Simulation summary

PET-OMat-S (machine-learned potential) run on Au₆In₂Bi₃Sb (Pm, monoclinic) finished: shear modulus (Hill average) = 14.39 GPa, Young's modulus (Hill average) = 40.41 GPa, highest zone-centre vibration of the computed cell = 157.9 cm⁻¹, energy of mixing from Au3InBi2 and Au3InSb2 in the Cmcm structure = -0.971 meV/atom, Poisson's ratio (Hill average) = 0.404, longitudinal speed of sound in a polycrystal = 2.729 km/s
r2SCAN+D4 run on AgBrCl (P2₁/m, monoclinic) finished: volume = 26 Å³ per atom
PBEsol run on GeSb2Te4 (R-3m), (10-11) surface, 3.7 Å film finished: work function = 4.9 eV
HSE06 run on InAlAsSb (R3m, rhombohedral) finished: formation energy = -0.3 eV per atom
mBEEF run on CaZrO₃, slab cut parallel to the (010) plane, about 10 Å thick (on the ordered crystal's own axes), with Zn for the outermost Ca finished: electron affinity = 3.6 eV
SG4 run on Pt₂ZnAu (C2/c, monoclinic) finished: volume = 15 Å³ per atom
r2SCAN run on Cd₂Zn₂SeTe₃ (P4̄m2, tetragonal), bismuth replacing tellurium (next to 4 Cd), 1 in 12 finished: lattice constant a = 4.357 Å, lattice constant c = 12.73 Å, mean distance from the doped site to its 4 nearest neighbours = 2.838 Å, change in volume per atom = 0.216 %
HSE06+D3(BJ) run on Sb₆Se₄Te₅ (C2/m, monoclinic), two-dimensional (2D) nanosheet, 1 layer finished: theoretical smallest direct gap = 0.931 eV
PET-OMat-S (machine-learned potential) run on MgCu₂SiSTe₃ (Cm, monoclinic), bismuth replacing tellurium (site 1 of 2), 1 in 12 finished: substitution energy = 1.4 eV
HISS run on YScN₂ (P2/m, monoclinic) finished: theoretical widest gap near the Fermi level = 1.522 eV, theoretical gap between filled and empty levels = 1.522 eV
HSE06+D3(BJ) run on Hf2TiTaS2Te5Se (Pm) (remark: doubtful: it includes the strain energy of another functional's geometry) finished: energy of mixing from Hf3TaS2Te5Se and Ti3TaS2Te5Se in the Pm structure = -0.649 meV/atom
r2SCAN+D4 run on Yb2OS2 (P21/c), (010) surface, 6.7 Å film (remark: doubtful: it includes the strain energy of another functional's geometry) finished: surface energy = 1.4 J/m²
HSE06 run on Au₃InGaSb (001) (P2₁/m, monoclinic), 8.1 Å film (remark: doubtful: it includes the strain energy of another functional's geometry) finished: surface energy = 0.6 J/m²
PBEsol run on Ce₂Fe₁₂Co₅ (R3̄m, rhombohedral) (remark: doubtful) finished: density of states within about 0.4 eV of the Fermi level = 1.410 states/eV per atom, spin polarisation near the Fermi level = -25.26 %, largest spin moment on one atom = 2.183 μB
mBEEF run on Cd₂Zn₂S₃Se (R3m, rhombohedral) finished: mean electron effective mass = 0.18 electron masses
PBEsol run on YFePdSi2 (I-4m2), (100) surface, 7.9 Å film finished: density of states within about 0.2 eV of the Fermi level = 0.685 states/eV per atom, spin polarisation near the Fermi level = -0.93 %, largest spin moment on one atom = 1.371 μB
SCAN run on FeTlO₃ (R3̄, rhombohedral) (remark: not the ground state) finished: net magnetic moment = 0.6 μB per atom
r2SCAN run on Ta₄Nb₃VC₈ (P2/m, monoclinic), neutral vanadium-on-niobium antisite (site 1 of 2), 32-atom cell finished: mean outward shift of the defect site's first shell of neighbours = -0.039 Å, largest shift of a host atom = 0.042 Å
HSEsol run on Cs₂RbNbOF₅ (I4mm, tetragonal), tantalum replacing niobium, 1 in 4 (remark: doubtful: a missing or small moment may come from starting with too little spin, or none) finished: density of states within about 0.4 eV of the Fermi level = 0.274 states/eV per atom
r2SCAN run on Mo₃P (C2, monoclinic), arsenic replacing phosphorus, 1 in 8 finished: lattice constant a = 10.96 Å, lattice constant b = 9.808 Å, lattice constant c = 4.832 Å, mean distance from the doped site to its 8 nearest neighbours = 2.542 Å, change in volume per atom = 0.790 %
r2SCAN run on ordered Sr₀.₂₅Ca₀.₇₅Cu (P3m1, trigonal), scandium replacing calcium (site 3 of 3), 1 in 12 finished: lattice constant a = 4.159 Å, lattice constant c = 14.62 Å, mean distance from the doped site to its 6 nearest neighbours = 2.783 Å, change in volume per atom = -1.390 %
r2SCAN run on Y₂IrIn (P4/mmm, tetragonal), cadmium replacing indium, 1 in 8 finished: substitution energy = 0.4 eV
HSE06 run on Hf₂WTiO₈ (010) (Cmm2, orthorhombic), 10.1 Å film finished: ionization potential = 4.2 eV
r2SCAN run on NaDySe2 (R-3m) finished: density of states within about 0.2 eV of the Fermi level = 0.822 states/eV per atom, mean Fermi velocity = 0.594 10⁵ m/s, spin polarisation near the Fermi level = -96.82 %, largest spin moment on one atom = 4.887 μB